Computed values

compound	symmetry	functional	remark	result
BaCuSbSe₃	P2₁/m	DFT-PBEsol	without LO-TO splitting	highest-frequency Γ mode without LO–TO splitting 186 cm-1
GaAl2N2P	Cm	DFT-r2SCAN	-	calculated bandgap energy 0.49 eV
LaSbS₂F₂	Pmn2₁	TASK	-	calculated minimum direct band gap 2.736 eV
PbHg₃TeSe₃	Cm	DFT-PBEsol	-	min. optical phonon freq. at Γ (imag. as negative) 22.21 cm-1
Sr₂NiAuP₂	P6̄m2	DFT-HSE06	-	bulk modulus K 75 GPa
TaRe₂MoP₄	P3m1	DFT-PBEsol	-	elastic constant C33 496.4 GPa; elastic constant C44 169.6 GPa; ν_VRH 0.312; longitudinal sound velocity v_l (polycrystalline) 5.869 km/s; transverse acoustic velocity v_T in polycrystalline form 3.068 km/s; θ_D^el 420.7 K
K₂PbSnBi₂	P3m1	DFT (LDA)	without LO-TO splitting	highest-frequency Γ mode without LO–TO splitting 154 cm-1
ScWB₂	Amm2	DFT-HSE06	-	calculated bandgap energy 0.00 eV